Crystal  Space group  System  Method  Remark  Result
Sn3GeAsS2Cl  Pm, no. 6  -  DFT (LDA)  -  cell volume per atom 23 Å3/atom
HgMg2S2Se  P3m1, no. 156  neutral Mg-site vacancy (next to 3 S and 1 Se), 24-atom supercell  DFT-PBEsol  doubtful  total magnetization of the cell 0.222 Bohr magnetons; largest single-site spin moment (m_max) 0.093 Bohr magnetons